DFT results

β-Ga₂O₃ [C2/m, No. 12], +1% (100) biaxial strain
functional: GFN1-xTB (tight binding)
strain energy Es: 0.850 meV/atom
mean in-plane normal stress in the tension-positive convention: 1.218 GPa

Sn₂GeSi₅ [Cm, No. 8], -1% uniaxial deformation along [100]
functional: DFT (PBE)
strain energy Es: 0.826 meV/atom
uniaxial stress σ (positive in tension): -1.095 GPa

HfZrO₄ [Pmmn, No. 59], -1.6% (001) biaxial strain
functional: MACE-MPA-0 (machine-learned potential)
strain energy Es: 10.14 meV/atom
mean in-plane normal stress in the tension-positive convention: -8.998 GPa

Y₂ScNbO₇ [Cm, No. 8], -2.4% (010) biaxial strain
functional: PET-OMAD-S (machine-learned potential)
strain energy Es: 9.285 meV/atom
mean in-plane normal stress in the tension-positive convention: -4.019 GPa

NaLiCr₂F₈ [Immm, No. 71], +2.4% (100) biaxial strain
functional: revPBE
remark: doubtful: it includes the strain energy of another functional's geometry
strain energy Es: -4.338 meV/atom

GeSi₇ [Amm2, No. 38], +1% (100) biaxial strain
functional: GFN1-xTB (tight binding)
strain energy Es: 2.267 meV/atom
mean in-plane normal stress in the tension-positive convention: 1.611 GPa

Pb₄SSe₃ [I4/mmm, No. 139], +1.5% uniaxial deformation along [001]
functional: DFT (PBEsol)
strain energy Es: 2.427 meV/atom
uniaxial stress σ (positive in tension): 1.852 GPa

WMoO6 [P4mm], +1% biaxial strain in the (001) plane
functional: r2SCAN meta-GGA
strain energy Es: 3.532 meV/atom
mean in-plane normal stress in the tension-positive convention: 4.297 GPa